Simulation summary

## clean (0001) surface of cobalt, Si atom (bonded to 3 H and N, and to 3 Co of the surface; one of 2 alike) of intact adsorbed trisilylamine, adsorbate coverage of 1.19 per nm²
PBEsol ΔSCF on r2SCAN+rVV10 geometries results
remark: its lab check passed, but had no case like this; at best metastable, as a reacted form is lower
E$_{B}$(Si 2p3/2) (E$_{F}$ = 0, calibrated to one experimental line): 100.41 eV

## rhombohedral BaTiO$_{3}$ [R3m], silver in an interstitial position (Ag$_{\mathrm{i}}$)
DD-RSH-CAM results
remark: a lower state may be missing; this method missed its lab check on levels
0–0 transition energy for electron capture starting from charge state +2: 2.76 eV
reorganization energy for electron capture by the q = +2 defect: 1.29 eV
average phonon energy ⟨ħω⟩ for electron trapping at a defect of charge +2: 69 meV
lower limit of the Huang-Rhys parameter for electron capture at q = +2: 18.7
classical barrier for electron capture by multiphonon emission at a center of charge +2: 0.42 eV
peak photon energy emitted if electron capture by the +2 charge state is radiative: 1.47 eV

## Si–N bond cleavage by aqueous HF$_{2}$⁻ in the silicon nitride cluster model Si(NH$_{2}$)$_{2}$(OH)-NHSiH$_{3}$, microsolvated with 1 extra H2O, 1 mol·L⁻¹ etchant, associative (via adduct)
ωB97M-V/SMD//B3LYP-D4 results
remark: this method missed its lab check; probably overstates the barrier, as another protonated group would leave first; with so few waters the barrier may be far off; ωB97M-V's Si-N barriers are far below those from measured etch rates
Gibbs free energy of activation ΔG‡ at 25 °C for the greatest climb from the reactants or any previously reached minimum: 69.6 kJ mol⁻¹
per-bond log10 TST rate (rate in s⁻¹) for 1 M etchant at T = 25 °C: 0.6
log_10 of the per-bond second-order Eyring rate constant (M⁻¹ s⁻¹) at 25 °C in the dilute limit: 3.4

## protonolysis reaction Al(OH)Cl2(g) + H2O(g) → Al(OH)2Cl(g) + HCl(g)
PW6B95-D3(BJ)//ωB97X-D3(BJ) results
298 K reaction enthalpy: 18.7 kJ mol⁻¹